DFT results

- (110) Pb4SnTe5 surface (I4/mmm, #139), 9.6-Å-thick slab: HSEsol ionization potential (IP) 4.7 eV